Simulation summary

clean tungsten (110) surface, HfCl4 adsorbed on a full inhibitor layer of diethyl sulfide (bound by Et2S → C2H5S* + C2H5*; 2.7 per nm²), 1.48 nm² surface unit cell; transition-state theory on rev-vdW-DF2//r2SCAN+rVV10 (remark: not checked against measurements; with estimated vibrations); log10 k_des (k_des in s⁻¹) for desorption of the intact molecule at 150 °C: 12.5
amorphous Ta2O5 with 4.7 OH per nm², HfCl4 adsorbed on a full inhibitor layer of bis(dimethylamino)dimethylsilane (bound by SiMe2(NMe2)2 + H* → SiC4H12N* + C2H7N; 3.1 per nm²), 1.27 nm² cell; transition-state theory on r2SCAN+rVV10 (remark: not checked against measurements; one patch of a glass that a learned potential made; the slab has a lower form; with estimated vibrations); log10 k_des (k_des in s⁻¹) for desorption of the intact molecule at 150 °C: 12.6
clean ruthenium (0001) surface, methoxo(methyl)bis(methylcyclopentadienyl)hafnium adsorbed on a full inhibitor layer of butanethiol (bound by BuSH → C4H9S* + ½ H2; 5.7 per nm²), 1.57 nm² surface unit cell; transition-state theory on optB88-vdW//r2SCAN+rVV10 (remark: not checked against measurements; with estimated vibrations); log10 k_des (k_des in s⁻¹) for desorption of the intact molecule at 150 °C: 10.2; log10 k_des (k_des in s⁻¹) for desorption of the intact molecule at 250 °C: 11.9; log10 k_des (k_des in s⁻¹) for desorption of the intact molecule at 350 °C: 13.0
clean copper (111) surface, CF3COOH adsorbed, 0.88 nm² surface unit cell; transition-state theory on optB88-vdW//r2SCAN+rVV10 (remark: not checked against measurements); log10 k_des (k_des in s⁻¹) for desorption of the intact molecule at 150 °C: 12.2
amorphous SiO2 with 4.1 OH per nm², MoO2Br2 adsorbed on a full inhibitor layer of (dimethylamino)trimethylsilane (bound by SiMe3(NMe2) + H* → SiC3H9* + C2H7N; 2.8 per nm²), 1.45 nm² cell; transition-state theory on optB88-vdW//r2SCAN+rVV10 (remark: not checked against measurements; one patch of a glass that a learned potential made; the slab has a lower form; with estimated vibrations); log10 k_des (k_des in s⁻¹) for desorption of the intact molecule at 250 °C: 12.7
amorphous Al2O3 surface bearing 7.2 OH groups per nm², tricarbonyl(cycloheptatriene)molybdenum adsorbed on a full inhibitor layer of bis(dimethylamino)dimethylsilane (bound by SiMe2(NMe2)2 + H* → SiC4H12N* + C2H7N; 1.8 per nm²), 1.11 nm² surface unit cell; transition-state theory on rev-vdW-DF2//r2SCAN+rVV10 (remark: not checked against measurements; one patch of a glass that a learned potential made; the slab has a lower form; with estimated vibrations); log10 k_des (k_des in s⁻¹) for desorption of the intact molecule at 150 °C: 12.1
amorphous MoO3 with 4.1 OH per nm² (a model of molybdenum's native oxide), carrying the product of O-H* + MoO2Cl2 → O-MoO2Cl* + HCl, H2 adsorbed, 1.46 nm² surface unit cell; transition-state theory on optB88-vdW//r2SCAN+rVV10 (remark: not checked against measurements; one patch of a glass that a learned potential made; the precursor's own reaction is doubtful); log10 k_des (k_des in s⁻¹) for desorption of the intact molecule at 150 °C: 11.9; log10 k_des (k_des in s⁻¹) for desorption of the intact molecule at 250 °C: 11.9; log10 k_des (k_des in s⁻¹) for desorption of the intact molecule at 350 °C: 11.8; log10 k_des (k_des in s⁻¹) for desorption of the intact molecule at 450 °C: 11.7
hydrogen-terminated 4H-SiC(0001) surface with one H bonded to each topmost Si, MoO2Cl2 adsorbed, 0.98 nm² surface unit cell; transition-state theory on HSE06-D3(BJ)//r2SCAN+rVV10 (remark: not checked against measurements; on the hexagonally stacked one of this polytype's two terraces); log10 k_des (k_des in s⁻¹) for desorption of the intact molecule at 150 °C: 11.7; log10 k_des (k_des in s⁻¹) for desorption of the intact molecule at 250 °C: 12.6
amorphous HfO2 with 6.7 OH per nm², tetrakis(dimethylamido)hafnium adsorbed on a full inhibitor layer of butanethiol (bound by BuSH + OH* → C4H9S* + H2O; 3.3 per nm²), less one molecule per cell,, 1.19 nm² cell; transition-state theory on ωB97M-V//r2SCAN+rVV10 (remark: not checked against measurements; one patch of a glass that a learned potential made; with estimated vibrations); log10 k_des (k_des in s⁻¹) for desorption of the intact molecule at 150 °C: 9.4; log10 k_des (k_des in s⁻¹) for desorption of the intact molecule at 250 °C: 12.0
clean TiN(100) surface, tricarbonyl(2,3-dimethylbutadiene)ruthenium adsorbed on a full inhibitor layer of butylphosphonic acid (bound by BuPO3H2 → PC4H10O3* + ½ H2; 5.6 per nm²), less one molecule per cell,, 1.78 nm² surface unit cell; transition-state theory on r2SCAN+rVV10 (remark: not checked against measurements; its electronic state is in doubt; with estimated vibrations); log10 k_des (k_des in s⁻¹) for desorption of the intact molecule at 150 °C: 12.7
β-Si3N4(0001) with 6.0 OH and 6.0 NH per nm², carrying the product of O-H* + MoO2(acac)2 → O-MoO2(acac)* + Hacac, H2 adsorbed, 1.50 nm² surface unit cell; transition-state theory on HSE06-D3(BJ)//r2SCAN+rVV10 (remark: not checked against measurements; the slab has a lower form); log10 k_des (k_des in s⁻¹) for desorption of the intact molecule at 150 °C: 12.5; log10 k_des (k_des in s⁻¹) for desorption of the intact molecule at 250 °C: 12.5; log10 k_des (k_des in s⁻¹) for desorption of the intact molecule at 350 °C: 12.4; log10 k_des (k_des in s⁻¹) for desorption of the intact molecule at 450 °C: 12.3
AlN(0001), with NH2 on three in four of the top Al atoms and NH3 on the rest, carrying the product of Mo(CO)6 → Mo(CO)5* + CO, H2 adsorbed, 1.00 nm² surface unit cell; transition-state theory on HSE06-D3(BJ)//r2SCAN+rVV10 (remark: not checked against measurements; the polar slab has an unscreened field); log10 k_des (k_des in s⁻¹) for desorption of the intact molecule at 150 °C: 11.9; log10 k_des (k_des in s⁻¹) for desorption of the intact molecule at 250 °C: 11.9; log10 k_des (k_des in s⁻¹) for desorption of the intact molecule at 350 °C: 11.9; log10 k_des (k_des in s⁻¹) for desorption of the intact molecule at 450 °C: 11.8
amorphous WO3 with 4.1 OH per nm² (a model of tungsten's native oxide), carrying the product of O-H* + MoO2Cl2 → O-MoO2Cl* + HCl, H2 adsorbed, 1.46 nm² surface unit cell; transition-state theory on rev-vdW-DF2//r2SCAN+rVV10 (remark: not checked against measurements; one patch of a glass that a learned potential made; the precursor's own reaction is doubtful); log10 k_des (k_des in s⁻¹) for desorption of the intact molecule at 150 °C: 12.5; log10 k_des (k_des in s⁻¹) for desorption of the intact molecule at 250 °C: 12.4; log10 k_des (k_des in s⁻¹) for desorption of the intact molecule at 350 °C: 12.3; log10 k_des (k_des in s⁻¹) for desorption of the intact molecule at 450 °C: 12.2
Si0.5Ge0.5(100)-(2×1), with one H on each dimer atom, PCl3 adsorbed, 1.22 nm² cell; transition-state theory on optB88-vdW//r2SCAN+rVV10 (remark: not checked against measurements; one random arrangement of the alloy); log10 k_des (k_des in s⁻¹) for desorption of the intact molecule at 150 °C: 11.9; log10 k_des (k_des in s⁻¹) for desorption of the intact molecule at 250 °C: 12.7
Si(100)-2×1:H, with a single H on every dimer atom, butanethiol adsorbed, 1.18 nm² surface unit cell; transition-state theory on optB88-vdW//r2SCAN+rVV10 (remark: not checked against measurements); log10 k_des (k_des in s⁻¹) for desorption of the intact molecule at 150 °C: 11.8; log10 k_des (k_des in s⁻¹) for desorption of the intact molecule at 250 °C: 12.7
clean molybdenum (110) surface, tetrakis(dimethylamido)molybdenum adsorbed on a full inhibitor layer of (dimethylamino)trimethylsilane (bound by SiMe3(NMe2) → SiC5H14N* + ½ H2; 2.0 per nm²), 1.54 nm² surface unit cell; transition-state theory on r2SCAN+rVV10 (remark: not checked against measurements; with estimated vibrations); log10 k_des (k_des in s⁻¹) for desorption of the intact molecule at 150 °C: 12.6